Simulation summary

* yttrium borate (YBO₃) [Pnma]: DFT-r2SCAN calculated VBM–CBM gap 5.52 eV
* cobalt pyrophosphate (Co₂P₂O₇) [P-1]: GW (G0W0 from r²SCAN) calculated VBM–CBM gap 4.77 eV
* C10H10Ag3N3O12S2 [Pc]: DFT-HSE06 calculated VBM–CBM gap 3.94 eV
* Ni₂GeF₈ [C2/m]: DFT-HSE06 calculated VBM–CBM gap 6.04 eV
* AlHg₂TlBr₄ [P1]: DFT-HSE06 calculated VBM–CBM gap 2.56 eV
* HfMnCuSe₄ [Imma]: DFT-HSE06 calculated VBM–CBM gap 0.00 eV
* Sn₃Ga [Cmcm]: DFT-r2SCAN calculated VBM–CBM gap 0.00 eV
* silver dichromate (Ag₂Cr₂O₇) [C2/m]: DFT-r2SCAN calculated VBM–CBM gap 1.12 eV